Within r²SCAN with spin–orbit coupling, orthorhombic NaTl2F3 [Immm, orthorhombic] is found to have a valence-band spin splitting of 0.00 meV, a linear spin-splitting coefficient for holes of 0.00 eV Å, a spin-splitting energy ΔE (CB) of 0.00 meV and a linear spin-splitting coefficient of the conduction band of 0.00 eV Å.
Within r²SCAN with spin–orbit coupling, trigonal RbBaAlF6 [P-31c, trigonal] is found to have a valence-band spin splitting of 0.00 meV, a linear spin-splitting coefficient for holes of 0.00 eV Å, a spin-splitting energy ΔE (CB) of 0.00 meV and a linear spin-splitting coefficient of the conduction band of 0.00 eV Å.
Within r²SCAN with spin–orbit coupling, orthorhombic GeSCl2 [Pnna, orthorhombic] is found to have a valence-band spin splitting of 0.00 meV, a linear spin-splitting coefficient for holes of 0.00 eV Å, a spin-splitting energy ΔE (CB) of 0.00 meV and a linear spin-splitting coefficient of the conduction band of 0.00 eV Å.
Within r²SCAN with spin–orbit coupling, C17H14S [P-1] is found to have a valence-band spin splitting of 0.00 meV, a linear spin-splitting coefficient for holes of 0.00 eV Å, a spin-splitting energy ΔE (CB) of 0.00 meV and a linear spin-splitting coefficient of the conduction band of 0.00 eV Å.
RbHg3Br7 [C2/m] was studied in r²SCAN with spin–orbit coupling, where its valence-band spin splitting equals 0.00 meV, its linear spin-splitting coefficient for holes equals 0.00 eV Å, its spin-splitting energy ΔE (CB) equals 0.00 meV and its linear spin-splitting coefficient of the conduction band equals 0.00 eV Å.
Tl3Ca2SbO6 [C2/m] was studied in r²SCAN with spin–orbit coupling, where its valence-band spin splitting equals 0.00 meV, its linear spin-splitting coefficient for holes equals 0.00 eV Å, its spin-splitting energy ΔE (CB) equals 0.00 meV and its linear spin-splitting coefficient of the conduction band equals 0.00 eV Å.
Within r²SCAN with spin–orbit coupling, monoclinic Rb3Al2P3 [P21/m, monoclinic] is found to have a valence-band spin splitting of 0.00 meV, a linear spin-splitting coefficient for holes of 0.00 eV Å, a spin-splitting energy ΔE (CB) of 0.00 meV and a linear spin-splitting coefficient of the conduction band of 0.00 eV Å.
triclinic KC2O2N5 [P-1, triclinic] was studied in r²SCAN with spin–orbit coupling, where its valence-band spin splitting equals 0.00 meV, its linear spin-splitting coefficient for holes equals 0.00 eV Å, its spin-splitting energy ΔE (CB) equals 0.00 meV and its linear spin-splitting coefficient of the conduction band equals 0.00 eV Å.